Simulation summary

## gas-phase oxidative-addition pathway from Co(CO)2(NO) + HBr to CoHBr(CO)2(NO)
transition-state theory with Eckart tunneling on ωB97M-V//ωB97X-D3(BJ) results
remark: this method missed its lab check on rates; spin-contaminated; overstated, as the saddle lies below the reactants; may be far slower at low pressure
log₁₀ of the rate coefficient in cm³ molecule⁻¹ s⁻¹ at 100 °C in the high-pressure limit: -12.8
log₁₀ of the rate coefficient in cm³ molecule⁻¹ s⁻¹ at 200 °C in the high-pressure limit: -12.9
log₁₀ of the rate coefficient in cm³ molecule⁻¹ s⁻¹ at 300 °C in the high-pressure limit: -13.0
log₁₀ of the rate coefficient in cm³ molecule⁻¹ s⁻¹ at 400 °C in the high-pressure limit: -13.0

## AlN(0001), with three F for every four top Al atoms, Zn atom (in C2H5Zn; bonded to C, and to 3 F of the surface) of reacted ZnEt2 (split into C2H5Zn (on F) and C2H5 (on Al)), coverage 1.00 per nm²
r²SCAN ΔSCF on r²SCAN+rVV10 geometries results
remark: not checked against measurements; the slab has an unscreened polarization field; other products may be lower
core-level Zn 2p3/2 binding-energy shift relative to Zn bonded to 2 C in gaseous ZnEt2: -0.54 eV
initial-state part of the Zn 2p3/2 shift (relative to Zn bonded to 2 C in gaseous ZnEt2): -0.32 eV
final-state (screening) part of the Zn 2p3/2 shift (relative to Zn bonded to 2 C in gaseous ZnEt2): -0.22 eV

## C on Hf's site near the interface of monoclinic HfO2(001) on amorphous SiO2, 0.4 Å into the monoclinic HfO2 from interface 2, at a site bonded to 7 O
hybrid DFT (HSE06) results
remark: one site in one model
total spin moment in charge state +1: 1 μB
closest-neighbor bond length of the C atom, to O, charge state +1: 1.259 angstrom
q_IAO(C), charge state +1: 0.81 e
Hirshfeld spin moment of the O atom carrying the most spin, charge state +1: 0.74 μB

## amorphous In-Ga-Zn-O (In:Ga:Zn = 4:2:3), Ga atom (bonded to 4 O; 3.29 Å from the defect) at an O vacancy with one H 2.2 Å away (charge -1; as H on metal; the missing O was bonded to 2 In and 2 Ga; the metals nearest to the vacant site are In at 1.5 Å, Zn at 1.7 Å, In at 2.3 Å, Ga at 2.8 Å and Ga at 3.7 Å)
DFT (r2SCAN) results
remark: such values missed their lab check; a learned potential made the glass; metals trap two of the electrons, and in HSE06 such forms are almost never as stable as charge +1
C_Q (e²qQ/h) of ⁷¹Ga: -5.7 MHz
asymmetry parameter of the nuclear quadrupole interaction: 0.70

## reaction SiCl* → Cl* + Si* on Si-terminated tetragonal WSi2(112) precovered with 12.1 O per nm², lateral cell area: 1.24 nm²
r²SCAN+rVV10//rev-vdW-DF2 results
remark: the same calculation in rev-vdW-DF2 missed its lab check on clean surfaces' barriers; the surface itself rearranges; the layer rearranges into a higher form than its reference, and a lower one may exist; the barrier may be far too high, as the path may not begin at the reactant's lowest pose; the saddle has no imaginary mode on a rigid slab; may include a further rebuilding of the surface; the products may have a lower form, or attract
reverse activation energy relative to the separately adsorbed products: 1.22 eV

## Mg diffusion along the (10-12)[1-210] symmetric tilt grain boundary in hcp Ru
DFT (r2SCAN) results
remark: this method missed its lab check; may depend on the cell's width
Mg interstitial(cy) migration barrier along [10-1-1]: 3.01 eV

## Ga2O3 in the amorphous state, O atom (bonded to 3 Ga; 3.54 Å from the defect) at interstitial H (charge -1; as a hydroxyl; nearest metals Ga at 2.5 Å, Ga at 2.5 Å, Ga at 2.7 Å, Ga at 3.2 Å and Ga at 3.2 Å)
LAK on r²SCAN geometries results
remark: such values missed their lab check; a learned potential made the glass; metals trap two of the electrons
¹⁷O QCC (C_Q): 5.16 MHz

## gaseous RuH(PF3)2, name: hydridobis(trifluorophosphine)ruthenium
binary-encounter-Bethe (BEB) theory on G0W0 levels//ωB97X-D3(BJ) results
remark: not checked against measurements
total ionization cross section at an incident electron energy of 8 eV: 0.0297 Å²
total ionization cross section at an incident electron energy of 10 eV: 0.321 Å²
total ionization cross section at an incident electron energy of 12 eV: 1.07 Å²
total ionization cross section at an incident electron energy of 15 eV: 2.45 Å²
total ionization cross section at an incident electron energy of 20 eV: 5.44 Å²
total ionization cross section at an incident electron energy of 30 eV: 11.0 Å²

## NH2-terminated α-cristobalite SiO2(101) at 4.9 NH2 nm⁻², etch step (*O)2SiF2 + HF(g) + H2O(g) → (*O)SiF3 + *OH + H2O(g) (HF breaking the Si-O back bond, with H2O as the proton's relay; once the site has reacted with 1 HF), 1.63 nm² slab model
HSE06-D3(BJ)//r²SCAN+rVV10 results
remark: r2SCAN+rVV10 missed its lab check on barriers; the surface is metastable, as it has a lower form
activation energy from the adsorbed state: 1.36 eV
E(TS) − E(separated reactants): 0.10 eV
reverse activation barrier with respect to the adsorbed final state: 0.87 eV

## hydroxylated hexagonal (wurtzite) ZnO(10-10) with terminal OH at 3.0, bridging OH at 3.0 and H2O at 3.0 per nm², surface O atom (bonded to 3 Zn, and to Mg of the adsorbate; 1.4 Å below the adsorbate-free surface's top heavy atom) beside the adsorbed product of the step O-H* + MgCp2 → O-Mg(C5H5)* + CpH, adsorbed at an areal density of 0.75/nm²
r²SCAN ΔSCF on r²SCAN+rVV10 geometries results
remark: its lab check passed, but had no case like this; the product may have lower forms
binding energy E_b of the oxygen 1s level with respect to the vacuum level of the surface without adsorbates (calibrated to one measured line): 535.06 eV
O 1s binding energy shift relative to the substrate peak: 0.11 eV
initial-state term of ΔE_B(O 1s) relative to the substrate line: -0.06 eV
final-state contribution to the O 1s core-level shift relative to the substrate peak: 0.17 eV

## H transfer from adsorbed Ti(CH<sub>3</sub>)<sub>2</sub> to the Si/Ti-terminated C54-TiSi<sub>2</sub>(131) surface (unit cell with a < b < c) to give Ti(CH<sub>2</sub>)(CH<sub>3</sub>)* and H*
optB88-vdW//rev-vdW-DF2 results
remark: this method puts whole depositions too far uphill
reaction energy for separately adsorbed reactants and products: 0.57 eV

## ZrN [Fm-3m, no. 225], tensile loading in the [211] direction, uniaxial stress state
DFT (r2SCAN) results
transverse strain ε_[01-1] under an applied tensile strain of 15%: -2.7 %
transverse strain ε_[01-1] under an applied tensile strain of 16%: -2.8 %
transverse strain ε_[01-1] under an applied tensile strain of 17.5%: -3.1 %
transverse strain ε_[01-1] under an applied tensile strain of 20%: -3.4 %